Simulation summary

## a single Co adatom on Al(111) with Mg in a quarter of its top layer
r2SCAN+rVV10 results
remark: functionals disagree on its spin; the added element's arrangement is assumed
distance to the nearest Al atom (at the easiest hop's saddle): 2.30 Å
height above the clean surface's outermost atom (at the easiest hop's saddle): 1.45 Å
magnitude of its Hirshfeld spin moment (at the easiest hop's saddle): 1.97 μB